Relaxed structures from a DFT study of one He atom in amorphous GeSe2

They can include metastable forms, forms that only their symmetry keeps from distorting, and reference structures, such as a clean host or a free molecule. Many lattices were held, and may come from another functional. Learned potentials proposed many of the starting structures, and made any amorphous part.

A cell of the film with one added He (34 Ge, 1 He and 68 Se atoms), relaxed in r2SCAN+rVV10:
103
Lattice="14.85 -0.4396 0.6758 -0.4417 14.331 0.0771 0.707 0.0677 14.2996" pbc="T T T"
Se 2.862 4.03 0.872
Se 13.373 6.15 0.941
He 9.701 12.454 0.857
Se 6.674 3.273 0.963
Se 0.175 9.856 0.965
Ge 4.4 2.156 1.363
Se 10.28 3.353 1.542
Ge 12.88 8.409 1.479
Se 8.466 9.682 2.154
Ge 12.199 4.589 2.318
Se 3.437 13.214 2.414
Ge 13.065 1.162 2.612
Se 6.242 6.858 2.623
Ge 8.707 7.228 2.809
Ge 5.513 11.765 2.784
Se 14.084 3.277 2.866
Ge 6.225 4.546 2.93
Se 3.056 8.466 2.909
Ge 0.765 9.027 3.096
Se 10.795 0.902 3.329
Se 11.669 8.933 3.455
Se 1.467 1.613 3.557
Se 14.588 -0.334 3.729
Se 3.99 4.122 3.731
Se 6.64 13.861 3.689
Se 10.573 12.957 4.176
Se 7.84 3.641 4.411
Se 11.163 5.178 4.384
Se 14.668 6.567 4.615
Se 0.519 10.744 4.717
Ge 12.395 7.137 4.813
Ge 8.409 13.231 5.121
Se 3.231 7.958 5.195
Se 4.189 11.8 5.271
Se 8.09 7.527 5.5
Ge 0.985 2.071 5.884
Ge 2.51 10.14 5.866
Ge 4.316 3.596 6.018
Ge 7.606 5.234 6.121
Se 8.161 11.076 6.056
Se 9.239 0.621 6.682
Se 5.188 1.559 6.666
Se 13.512 2.181 6.706
Se 2.063 3.995 6.764
Ge 5.969 11.272 6.86
Se 1.267 14.312 6.859
Se 11.918 7.932 6.993
Se 5.482 5.374 7.149
Ge 9.675 7.27 7.313
Se 5.46 9.055 7.451
Se 9.361 4.942 7.692
Se 0.399 7.302 8.147
Se 2.103 10.841 8.091
Se 12.499 13.076 8.225
Se 5.564 13.081 8.311
Ge 8.014 -0.03 8.605
Ge 13.137 1.027 8.736
Ge 5.106 2.601 8.96
Ge 1.51 0.353 9.099
Ge 0.363 9.515 9.08
Se 9.098 8.615 9.193
Se 3.867 6.927 9.648
Se 11.168 1.887 9.715
Se 12.928 9.832 9.725
Se 7.3 1.845 9.826
Ge 5.634 8.526 9.766
Se 3.71 0.417 10.091
Se 0.446 6.019 10.114
Se 7.546 7.159 10.182
Se 14.825 1.612 10.337
Ge 13.134 12.128 10.27
Se 8.688 12.884 10.261
Se 0.498 12.766 10.417
Se 5.583 10.678 10.675
Ge 2.129 7.383 11.146
Ge 10.676 0.035 11.159
Se 11.936 7.106 11.315
Se 1.097 9.479 11.333
Se 2.348 3.503 11.59
Se 9.081 4.269 11.904
Se 5.848 4.562 11.869
Se 11.934 12.978 12.115
Ge 3.237 1.424 12.254
Se 9.357 9.845 12.446
Ge 11.048 5.295 12.572
Se 12.862 3.756 12.655
Ge 3.813 4.8 12.983
Ge 5.424 10.642 13.044
Ge 11.113 8.416 13.112
Se 9.907 0.918 13.246
Se 5.424 1.011 13.232
Se 3.284 11.626 13.157
Se 2.757 6.918 13.349
Ge 7.535 5.406 13.497
Se 2.018 0.282 13.938
Ge 11.848 2.106 14.017
Se 6.003 8.601 14.099
Se 12.691 9.88 14.099
Se 7.053 12.062 14.101
Ge 8.043 9.863 14.432
Se 10.512 6.621 14.546
Ge 3.681 13.539 14.462
Se 13.654 0.663 14.589

A cell of the film with one added He (34 Ge, 1 He and 68 Se atoms), relaxed in r2SCAN+rVV10:
103
Lattice="14.85 -0.4396 0.6758 -0.4417 14.331 0.0771 0.707 0.0677 14.2996" pbc="T T T"
Se 2.857 4.025 0.867
Se 13.371 6.153 0.942
Se 6.673 3.279 0.962
Se 0.172 9.857 0.968
Ge 4.401 2.157 1.36
Se 10.278 3.36 1.536
Ge 12.877 8.412 1.482
Se 8.469 9.697 2.15
Ge 12.196 4.592 2.317
Se 3.43 13.219 2.412
Ge 13.058 1.162 2.612
Se 6.239 6.865 2.625
Ge 8.704 7.24 2.81
Ge 5.508 11.773 2.778
Se 14.077 3.277 2.872
Ge 6.222 4.553 2.927
Se 3.053 8.467 2.914
Ge 0.761 9.028 3.099
Se 10.785 0.903 3.319
Se 11.668 8.934 3.459
Se 1.459 1.611 3.553
Se 14.579 -0.336 3.729
Se 3.987 4.123 3.725
Se 6.621 13.867 3.701
Se 10.542 12.94 4.116
Se 7.838 3.646 4.408
Se 11.156 5.181 4.382
Se 14.665 6.565 4.615
Se 0.513 10.744 4.721
Ge 12.393 7.136 4.815
Ge 8.403 13.226 5.112
Se 3.226 7.96 5.201
Se 4.188 11.8 5.267
Se 8.087 7.532 5.501
Ge 0.977 2.072 5.879
Ge 2.508 10.145 5.866
Ge 4.311 3.595 6.012
Se 8.158 11.07 6.047
Ge 7.598 5.239 6.117
Se 9.255 0.607 6.677
Se 5.187 1.56 6.658
Se 13.502 2.166 6.7
Se 2.056 3.997 6.757
Ge 5.967 11.268 6.856
Se 1.268 14.314 6.851
Se 11.916 7.929 6.995
Se 5.472 5.378 7.142
Ge 9.673 7.268 7.313
Se 5.455 9.053 7.455
Se 9.348 4.941 7.691
Se 0.434 7.321 8.135
Se 2.108 10.863 8.086
Se 12.502 13.062 8.223
Se 5.57 13.081 8.302
Ge 8.024 -0.037 8.6
Ge 13.133 1.013 8.734
Ge 5.11 2.598 8.953
He 12.503 4.794 9.036
Ge 1.511 0.352 9.092
Ge 0.382 9.527 9.08
Se 9.101 8.614 9.192
Se 11.163 1.865 9.722
Se 3.878 6.922 9.656
Se 12.941 9.823 9.722
Se 7.306 1.842 9.815
Ge 5.638 8.528 9.769
Se 3.711 0.416 10.086
Se 0.452 6.028 10.097
Se 7.548 7.159 10.182
Se 14.823 1.61 10.328
Ge 13.136 12.117 10.269
Se 8.686 12.873 10.263
Se 0.5 12.768 10.415
Se 5.586 10.681 10.675
Ge 2.134 7.383 11.146
Ge 10.677 0.016 11.166
Se 11.932 7.112 11.324
Se 1.112 9.484 11.334
Se 2.349 3.503 11.581
Se 9.084 4.259 11.913
Se 5.848 4.556 11.869
Se 11.936 12.959 12.118
Ge 3.236 1.425 12.248
Se 9.349 9.842 12.444
Ge 11.046 5.297 12.578
Se 12.861 3.758 12.651
Ge 3.812 4.797 12.98
Ge 5.423 10.65 13.044
Ge 11.106 8.42 13.12
Se 5.424 1.014 13.228
Se 3.282 11.631 13.155
Se 9.916 0.895 13.261
Se 2.753 6.913 13.35
Ge 7.533 5.407 13.494
Se 2.017 0.286 13.935
Ge 11.851 2.107 14.016
Se 5.999 8.612 14.104
Se 12.682 9.887 14.107
Se 7.051 12.072 14.1
Ge 8.04 9.873 14.433
Ge 3.679 13.543 14.458
Se 13.657 0.666 14.589
Se 10.509 6.622 14.552

A cell of the film with one added He (34 Ge, 1 He and 68 Se atoms), relaxed in r2SCAN+rVV10:
103
Lattice="14.85 -0.4396 0.6758 -0.4417 14.331 0.0771 0.707 0.0677 14.2996" pbc="T T T"
Se 2.851 4.009 0.865
Se 13.363 6.162 0.933
Se 6.669 3.292 0.954
Se 0.167 9.855 1.001
Ge 4.407 2.152 1.356
Se 10.263 3.37 1.508
Ge 12.872 8.41 1.516
Se 8.47 9.692 2.166
Ge 12.191 4.583 2.289
Se 3.395 13.206 2.411
Ge 13.028 1.161 2.599
Se 6.242 6.869 2.638
Se 14.073 3.266 2.825
Ge 8.707 7.233 2.819
Ge 5.488 11.785 2.78
Ge 6.21 4.556 2.926
Se 3.057 8.47 2.927
Ge 0.761 9.004 3.123
Se 10.745 0.926 3.286
Se 1.428 1.598 3.548
Se 11.671 8.895 3.51
Se 14.533 -0.338 3.741
Se 3.974 4.119 3.718
Se 6.576 13.889 3.707
Se 10.491 12.96 4.061
Se 7.821 3.637 4.404
Se 11.154 5.138 4.361
Se 14.683 6.519 4.6
Ge 12.408 7.071 4.83
Se 0.496 10.697 4.766
Ge 8.374 13.246 5.097
Se 3.247 7.953 5.211
Se 4.165 11.802 5.274
Se 8.13 7.503 5.529
Ge 0.962 2.076 5.874
Ge 2.511 10.129 5.888
Ge 4.295 3.61 6.009
Se 8.141 11.083 6.019
Ge 7.584 5.22 6.123
He 11.987 10.895 6.128
Se 9.245 0.617 6.666
Se 5.18 1.581 6.666
Se 13.493 2.192 6.712
Se 2.039 4.003 6.747
Se 1.7 -0.008 6.777
Ge 5.959 11.28 6.846
Se 5.449 5.404 7.12
Se 11.972 7.74 7.057
Ge 9.697 7.183 7.345
Se 5.488 9.059 7.455
Se 9.306 4.867 7.716
Se 2.124 10.845 8.112
Se 0.432 7.318 8.154
Se 12.502 13.102 8.238
Se 5.562 13.091 8.296
Ge 8.016 -0.027 8.591
Ge 13.132 1.047 8.752
Ge 5.108 2.623 8.956
Ge 1.507 0.369 9.094
Ge 0.375 9.529 9.092
Se 9.141 8.551 9.213
Se 11.158 1.895 9.728
Se 3.876 6.96 9.673
Se 12.941 9.843 9.702
Se 7.3 1.847 9.815
Ge 5.65 8.555 9.774
Se 3.709 0.435 10.08
Se 0.464 6.025 10.114
Se 7.533 7.149 10.191
Se 8.691 12.882 10.243
Se 14.827 1.631 10.342
Ge 13.137 12.134 10.273
Se 0.5 12.784 10.418
Se 5.634 10.705 10.687
Ge 10.671 0.03 11.156
Ge 2.13 7.397 11.168
Se 11.981 7.129 11.366
Se 1.075 9.483 11.357
Se 2.352 3.513 11.582
Se 9.098 4.285 11.903
Se 5.848 4.555 11.871
Se 11.922 12.966 12.117
Ge 3.233 1.431 12.248
Se 9.355 9.84 12.456
Ge 11.062 5.309 12.588
Se 12.866 3.756 12.655
Ge 3.814 4.801 12.984
Ge 11.114 8.43 13.149
Ge 5.43 10.656 13.053
Se 9.898 0.904 13.245
Se 5.418 1.007 13.228
Se 3.282 11.623 13.15
Se 2.757 6.916 13.367
Ge 7.537 5.421 13.485
Se 2.005 0.283 13.922
Ge 11.838 2.102 14.003
Se 6.003 8.617 14.115
Se 7.054 12.078 14.12
Se 12.665 9.905 14.165
Ge 8.045 9.875 14.445
Ge 3.664 13.539 14.454
Se 13.629 0.643 14.582
Se 10.506 6.623 14.565

A cell of the film with one added He (34 Ge, 1 He and 68 Se atoms), relaxed in r2SCAN+rVV10:
103
Lattice="14.85 -0.4396 0.6758 -0.4417 14.331 0.0771 0.707 0.0677 14.2996" pbc="T T T"
Se 2.86 4.044 0.884
Se 13.371 6.133 0.928
Se 0.192 9.823 0.933
Se 6.667 3.278 0.975
Ge 4.391 2.164 1.377
Ge 12.886 8.397 1.449
Se 10.274 3.357 1.538
He 12.787 11.956 1.942
Se 8.479 9.695 2.142
Ge 12.193 4.588 2.315
Se 3.428 13.221 2.419
Ge 13.063 1.162 2.621
Se 6.246 6.867 2.625
Ge 8.712 7.239 2.801
Ge 5.508 11.781 2.789
Se 14.073 3.28 2.884
Ge 6.224 4.557 2.938
Se 3.059 8.451 2.904
Ge 0.767 9.013 3.075
Se 10.79 0.902 3.327
Se 11.681 8.935 3.426
Se 1.468 1.643 3.573
Se 14.602 -0.317 3.746
Se 3.99 4.14 3.746
Se 6.616 13.879 3.708
Se 10.536 12.947 4.149
Se 7.84 3.645 4.416
Se 11.153 5.19 4.376
Se 14.665 6.559 4.603
Se 0.512 10.739 4.685
Ge 12.396 7.144 4.794
Ge 8.392 13.238 5.126
Se 3.218 7.953 5.194
Se 4.179 11.8 5.271
Se 8.09 7.532 5.493
Ge 2.495 10.139 5.849
Ge 0.986 2.09 5.902
Ge 4.319 3.607 6.031
Ge 7.614 5.24 6.125
Se 8.147 11.078 6.052
Se 9.238 0.616 6.693
Se 5.186 1.565 6.669
Se 13.511 2.188 6.726
Se 1.71 -0.007 6.786
Se 2.069 4.008 6.789
Ge 5.957 11.269 6.863
Se 11.919 7.96 6.968
Se 5.496 5.376 7.165
Ge 9.682 7.285 7.301
Se 5.444 9.051 7.45
Se 9.378 4.957 7.688
Se 0.397 7.294 8.149
Se 2.082 10.848 8.07
Se 12.502 13.073 8.228
Se 5.557 13.079 8.313
Ge 8.01 -0.039 8.613
Ge 13.136 1.021 8.751
Ge 5.107 2.6 8.965
Ge 1.509 0.351 9.104
Ge 0.361 9.509 9.074
Se 9.091 8.631 9.177
Se 3.87 6.913 9.649
Se 11.162 1.874 9.728
Se 12.924 9.82 9.727
Se 7.295 1.834 9.836
Ge 5.632 8.519 9.762
Se 3.707 0.419 10.099
Se 0.441 6.021 10.122
Se 7.552 7.161 10.167
Ge 13.134 12.116 10.271
Se 8.685 12.873 10.268
Se 14.823 1.607 10.35
Se 0.501 12.757 10.412
Se 5.57 10.669 10.674
Ge 2.133 7.381 11.145
Ge 10.676 0.019 11.17
Se 11.901 7.081 11.286
Se 1.115 9.484 11.321
Se 2.337 3.506 11.604
Se 9.065 4.235 11.922
Se 5.839 4.56 11.874
Se 11.938 12.963 12.12
Ge 3.232 1.428 12.261
Se 9.348 9.839 12.436
Se 12.852 3.748 12.646
Ge 11.032 5.277 12.565
Ge 3.808 4.804 12.992
Ge 5.423 10.643 13.044
Ge 11.101 8.397 13.088
Se 5.419 1.023 13.243
Se 3.286 11.633 13.157
Se 9.921 0.881 13.274
Se 2.757 6.924 13.35
Ge 7.528 5.402 13.5
Se 2.014 0.281 13.943
Ge 11.85 2.104 14.022
Se 6.003 8.605 14.103
Se 12.694 9.854 14.059
Se 7.054 12.066 14.095
Ge 8.044 9.868 14.428
Se 10.51 6.612 14.537
Ge 3.68 13.544 14.465
Se 13.669 0.682 14.591

A cell of the film with one added He (34 Ge, 1 He and 68 Se atoms), relaxed in r2SCAN+rVV10:
103
Lattice="14.85 -0.4396 0.6758 -0.4417 14.331 0.0771 0.707 0.0677 14.2996" pbc="T T T"
Se 2.888 3.999 0.894
Se 13.388 6.171 0.906
Se 0.21 9.874 0.941
Se 6.686 3.254 0.972
Ge 4.42 2.113 1.356
Se 10.278 3.382 1.511
Ge 12.912 8.432 1.452
Se 8.489 9.681 2.134
Ge 12.206 4.611 2.28
Se 3.37 13.063 2.334
Ge 13.05 1.18 2.595
Se 6.249 6.852 2.614
Se 14.086 3.291 2.818
Ge 8.715 7.224 2.795
Ge 5.526 11.748 2.75
Ge 6.232 4.54 2.932
Se 3.086 8.479 2.893
Ge 0.796 9.042 3.072
Se 10.785 0.944 3.328
Se 11.698 8.953 3.426
Se 1.444 1.637 3.511
Se 6.642 13.871 3.631
Se 14.568 -0.317 3.713
Se 4.013 4.093 3.757
Se 10.552 12.984 4.128
He 4.205 0.732 4.334
Se 7.866 3.666 4.411
Se 11.187 5.2 4.356
Se 14.695 6.577 4.574
Se 0.535 10.754 4.697
Ge 12.426 7.156 4.779
Ge 8.393 13.252 5.086
Se 3.254 7.976 5.182
Se 4.197 11.822 5.257
Se 8.131 7.559 5.483
Ge 2.526 10.157 5.849
Ge 1.009 2.096 5.851
Se 8.158 11.096 6.023
Ge 4.35 3.633 6.059
Ge 7.629 5.272 6.108
Se 1.77 0.016 6.743
Se 9.223 0.636 6.659
Se 13.536 2.188 6.689
Se 5.278 1.643 6.777
Se 2.08 4.013 6.763
Ge 5.972 11.286 6.847
Se 11.964 7.948 6.965
Se 5.499 5.459 7.12
Ge 9.723 7.287 7.29
Se 5.479 9.064 7.435
Se 9.393 4.961 7.667
Se 0.461 7.304 8.143
Se 2.129 10.857 8.074
Se 12.561 13.076 8.198
Se 5.582 13.08 8.322
Ge 8.04 -0.037 8.602
Ge 13.178 1.026 8.716
Ge 5.197 2.677 9.043
Ge 1.564 0.384 9.062
Ge 0.409 9.516 9.073
Se 9.14 8.623 9.174
Se 11.209 1.881 9.696
Se 3.922 6.927 9.681
Ge 5.684 8.534 9.749
Se 12.976 9.835 9.719
Se 7.358 1.809 9.89
Se 3.755 0.476 10.072
Se 0.49 6.023 10.111
Se 7.591 7.157 10.149
Ge 13.193 12.133 10.245
Se 8.753 12.863 10.219
Se 14.864 1.625 10.309
Se 0.561 12.79 10.38
Se 5.713 10.685 10.655
Ge 10.72 0.026 11.134
Ge 2.168 7.384 11.16
Se 11.96 7.119 11.306
Se 1.128 9.479 11.331
Se 2.354 3.521 11.62
Se 9.103 4.272 11.915
Se 5.869 4.569 11.896
Se 11.985 12.973 12.091
Ge 3.241 1.433 12.247
Se 9.37 9.853 12.429
Se 12.878 3.763 12.642
Ge 11.069 5.311 12.568
Ge 3.835 4.8 13.013
Ge 5.453 10.642 13.013
Se 3.31 11.625 13.026
Ge 11.138 8.439 13.097
Se 9.931 0.895 13.221
Se 5.426 1.003 13.23
Se 2.775 6.918 13.372
Ge 7.56 5.399 13.519
Se 2.01 0.255 13.893
Ge 11.852 2.115 13.998
Se 6.014 8.603 14.084
Se 12.713 9.911 14.082
Se 7.06 12.062 14.111
Ge 8.059 9.861 14.418
Ge 3.668 13.497 14.395
Se 10.54 6.647 14.535
Se 13.639 0.655 14.583

A cell of the film with one added He (34 Ge, 1 He and 68 Se atoms), relaxed in r2SCAN+rVV10:
103
Lattice="14.85 -0.4396 0.6758 -0.4417 14.331 0.0771 0.707 0.0677 14.2996" pbc="T T T"
Se 12.539 0.223 0.696
He 7.075 0.324 0.918
Se 2.853 3.979 0.898
Se 13.351 6.055 0.928
Se 6.647 3.352 0.977
Se 0.207 9.778 1.009
Ge 4.424 2.143 1.411
Ge 12.916 8.312 1.514
Se 10.208 3.264 1.649
Se 8.484 9.684 2.144
Ge 12.191 4.458 2.308
Se 2.978 13.003 2.368
Se 14.161 3.198 2.642
Se 6.304 6.926 2.665
Ge 13.195 1.059 2.836
Ge 8.774 7.244 2.812
Ge 6.233 4.618 2.954
Se 3.106 8.474 2.983
Ge 5.223 11.957 2.951
Se 9.824 -0.142 3.103
Ge 0.787 8.933 3.138
Se 11.725 8.8 3.511
Se 1.692 1.784 3.594
Se 14.983 -0.314 3.714
Se 6.199 -0.099 3.82
Se 4.008 4.223 3.791
Se 7.851 3.682 4.417
Se 11.26 5.021 4.432
Se 11.497 0.832 4.488
Se 14.749 6.415 4.555
Ge 12.486 6.986 4.829
Se 0.41 10.556 4.831
Ge 7.825 13.83 4.931
Se 3.25 7.884 5.252
Se 3.938 11.842 5.342
Se 7.94 11.514 5.546
Se 8.29 7.525 5.55
Ge 1.121 2.16 5.91
Ge 2.441 10.021 5.947
Ge 4.37 3.737 6.082
Ge 7.689 5.258 6.152
Se 9.029 0.855 6.674
Se 13.636 2.267 6.718
Ge 5.924 11.42 6.74
Se 1.769 0.033 6.781
Se 5.191 1.687 6.751
Se 2.123 4.086 6.865
Se 12.097 7.771 7.034
Se 5.588 5.469 7.22
Se 5.741 9.155 7.331
Ge 9.842 7.176 7.368
Se 9.438 4.856 7.705
Se 0.337 7.232 8.246
Se 2.107 10.721 8.176
Se 12.569 13.104 8.196
Se 5.51 13.133 8.292
Ge 7.936 0.041 8.631
Ge 13.203 1.055 8.716
Ge 5.102 2.707 9.048
Ge 1.549 0.384 9.093
Ge 0.322 9.453 9.161
Se 9.258 8.508 9.251
Se 3.881 7.108 9.578
Se 11.222 1.933 9.662
Ge 5.711 8.641 9.661
Se 12.909 9.835 9.776
Se 7.249 1.839 9.961
Se 3.747 0.488 10.074
Se 7.54 7.158 10.097
Se 8.756 12.925 10.143
Se 0.56 5.964 10.21
Ge 13.178 12.142 10.249
Se 14.856 1.63 10.346
Se 0.543 12.778 10.384
Se 5.784 10.749 10.646
Ge 10.714 0.077 11.099
Ge 2.201 7.416 11.189
Se 12.043 6.991 11.429
Se 1.004 9.424 11.427
Se 2.37 3.542 11.607
Se 9.124 4.244 11.924
Se 5.862 4.559 11.883
Se 11.943 12.996 12.074
Ge 3.213 1.437 12.246
Se 9.385 9.74 12.458
Ge 11.117 5.176 12.663
Se 12.899 3.576 12.824
Ge 3.849 4.796 13.026
Ge 5.445 10.638 12.999
Se 3.288 11.614 12.986
Se 9.884 0.857 13.201
Ge 11.131 8.32 13.176
Se 5.355 0.974 13.313
Se 2.839 6.935 13.387
Ge 7.574 5.445 13.471
Se 1.886 0.249 13.791
Se 5.991 8.598 14.085
Se 7.057 12.038 14.062
Ge 11.766 1.987 14.18
Se 12.68 9.806 14.177
Ge 8.039 9.851 14.432
Ge 3.51 13.483 14.4
Se 10.528 6.52 14.608

A cell of the film (34 Ge and 68 Se atoms), relaxed in r2SCAN+rVV10:
102
Lattice="14.85 -0.4396 0.6758 -0.4417 14.331 0.0771 0.707 0.0677 14.2996" pbc="T T T"
Se 12.553 0.233 0.703
Se 2.867 3.973 0.892
Se 13.349 6.056 0.93
Se 6.657 3.29 0.98
Se 0.208 9.783 1
Ge 4.42 2.12 1.416
Ge 12.918 8.315 1.511
Se 10.209 3.263 1.678
Se 8.487 9.68 2.145
Ge 12.196 4.46 2.319
Se 2.955 12.984 2.362
Se 6.309 6.901 2.623
Se 14.168 3.204 2.661
Ge 13.21 1.059 2.849
Ge 8.774 7.236 2.806
Ge 6.241 4.595 2.938
Ge 5.21 11.948 2.926
Se 0.149 0.119 3.036
Se 3.113 8.496 2.973
Se 9.882 -0.205 3.109
Ge 0.794 8.949 3.131
Se 11.73 8.815 3.508
Se 1.697 1.783 3.613
Se 6.244 -0.086 3.696
Se 4.014 4.221 3.779
Se 7.857 3.682 4.415
Se 11.267 5.038 4.439
Se 11.523 0.806 4.507
Se 14.757 6.433 4.556
Ge 12.494 7.003 4.828
Se 0.418 10.575 4.823
Ge 7.828 13.828 4.897
Se 3.269 7.916 5.244
Se 3.944 11.867 5.344
Se 8.282 7.529 5.543
Se 7.929 11.52 5.538
Ge 1.113 2.156 5.926
Ge 2.448 10.047 5.944
Ge 4.369 3.73 6.069
Ge 7.684 5.264 6.145
Se 9.007 0.864 6.648
Se 5.182 1.676 6.733
Se 13.629 2.273 6.745
Ge 5.92 11.427 6.74
Se 1.756 0.029 6.798
Se 2.126 4.086 6.864
Se 12.092 7.776 7.035
Se 5.581 5.466 7.208
Se 5.744 9.161 7.339
Ge 9.835 7.183 7.362
Se 9.428 4.864 7.704
Se 0.343 7.233 8.24
Se 2.104 10.728 8.178
Se 12.557 13.106 8.214
Se 5.508 13.139 8.293
Ge 7.935 0.048 8.619
Ge 13.19 1.055 8.74
Ge 5.091 2.701 9.028
Ge 1.537 0.379 9.11
Se 9.255 8.514 9.248
Ge 0.32 9.453 9.16
Se 3.883 7.109 9.58
Se 11.209 1.934 9.688
Ge 5.713 8.643 9.669
Se 12.903 9.834 9.783
Se 7.245 1.849 9.945
Se 3.744 0.481 10.074
Se 7.542 7.159 10.099
Se 8.748 12.933 10.14
Se 0.563 5.959 10.199
Ge 13.16 12.142 10.269
Se 14.848 1.627 10.367
Se 0.527 12.774 10.402
Se 5.802 10.756 10.647
Ge 10.689 0.078 11.128
Ge 2.2 7.41 11.188
Se 12.045 6.987 11.433
Se 1.003 9.418 11.426
Se 2.378 3.536 11.604
Se 9.128 4.237 11.913
Se 5.866 4.553 11.873
Se 11.923 12.995 12.095
Ge 3.224 1.434 12.246
Se 9.382 9.747 12.456
Ge 11.114 5.173 12.666
Se 12.888 3.567 12.843
Ge 3.856 4.791 13.02
Ge 5.455 10.665 13
Se 3.289 11.616 12.974
Se 9.857 0.853 13.242
Ge 11.125 8.319 13.172
Se 5.359 0.954 13.323
Se 2.839 6.927 13.384
Ge 7.575 5.404 13.481
Se 1.883 0.254 13.785
Se 5.993 8.622 14.083
Se 7.058 12.069 14.087
Ge 11.752 1.983 14.204
Se 12.678 9.804 14.171
Ge 8.042 9.869 14.436
Ge 3.496 13.476 14.399
Se 10.519 6.522 14.606

A cell of the film with one added He (34 Ge, 1 He and 68 Se atoms), relaxed in r2SCAN+rVV10:
103
Lattice="14.4029 -0.4137 -0.1666 -0.4284 14.7986 0.2895 -0.1702 0.2859 14.8278" pbc="T T T"
Se 12.727 0.095 -0.136
Ge 5.509 6.886 0.255
Se 5.324 4.501 0.514
Se 8.897 5.434 0.488
Se 9.088 12.697 0.841
Se 9.646 1.905 1.013
Se 0.688 12.659 0.963
Se 5.684 11.388 1.126
Ge 6.909 13.39 1.366
Se 12.723 5.05 1.469
Ge 3.4 8.191 1.988
Se 13.56 8.9 2.145
Se 5.674 7.742 2.491
Se 0.696 1.431 2.603
Se 1.859 6.514 2.624
Ge 5.073 4.331 2.877
Ge 12.547 6.9 2.94
Se 11.638 -0.269 3.116
Se 7.445 -0.106 3.063
Se 2.575 10.108 3.05
Ge 4.464 11.526 3.148
Se 4.559 1.991 3.178
Se 3.418 13.628 3.253
Se 7.164 4.725 3.941
Se 10.433 7.242 4.014
Ge 2.319 2.05 4.144
Ge 3.288 5.463 4.147
Ge 13.839 -0.143 4.304
Se -0.22 12.702 4.358
Se 13.829 6.433 4.901
Se 5.989 11.024 4.898
Ge 10.424 0.016 5.078
Ge 1.902 13.316 5.108
Se 11.396 3.467 5.24
Ge 6.708 13.253 5.229
Se 9.356 2.193 5.277
Se 1.874 4.032 5.346
Ge 6.371 1.776 5.364
Se 4.353 6.847 5.737
Ge 11.924 7.466 5.878
Se 2.31 0.594 6.005
Ge 6.119 5.228 6.034
Se 12.1 9.834 6.015
Se 8.881 12.833 6.063
Se 1.595 9.99 6.723
Se 5.303 14.432 6.717
Se 12.168 0.349 6.827
Se 2.818 11.974 6.881
Se 5.369 3.227 7.053
Se 7.911 6.348 7.112
Ge 11.766 4.159 7.514
Ge 13.907 10.194 7.546
Se 13.968 3.409 7.981
Se 11.474 6.486 7.98
Se 5.085 9.012 8.149
Se 1.667 6.783 8.202
Se -0.165 12.916 8.265
Se 10.491 11.473 8.718
Ge 12.072 13.179 8.663
Ge 10.802 0.995 8.79
Se 8.64 0.083 8.945
Ge 6.734 7.412 8.868
Se 10.255 3.266 9.109
Se 6.686 11.499 9.058
Ge 3.623 7.577 9.352
Se 13.319 9.146 9.59
Ge 8.653 12.618 9.782
Se 2.397 0.273 10.026
Se 5.237 5.941 9.989
Ge 0.562 7.882 10.023
Se 8.566 8.295 10.099
Se 12.368 -0.117 10.212
Se 2.454 4.078 10.278
Ge 0.104 4.377 10.414
Se 5.996 0.054 10.889
Ge 7.333 10.164 10.94
Se 2.513 8.719 11.094
Se 13.678 5.954 11.18
Ge 1.873 2.102 11.472
Se 14.053 2.307 11.896
Se 8.657 11.818 12.023
Ge 3.399 14.557 12.142
Se 9.543 0.501 12.35
Se 5.616 9.398 12.379
Se -0.411 13.501 12.366
Se 7.194 3.41 12.515
Ge 7.228 1.023 12.662
Se 11.008 4.292 12.921
Se 3.331 12.292 12.873
Se 3.142 1.451 13.37
Se 6.997 7.697 13.453
Se 11.324 8.031 13.528
Se 0.436 9.834 13.521
Ge 1.085 12.147 13.619
Ge 8.991 3.695 14.048
He 1.448 4.758 14.4
Se 11.384 11.314 14.443
Ge 12.974 13.058 14.357
Se 3.307 8.259 14.453
Ge 10.18 0.276 14.619
Ge 11.023 5.962 14.609
Se 6.123 0.658 14.717
Ge 12.846 9.461 14.683
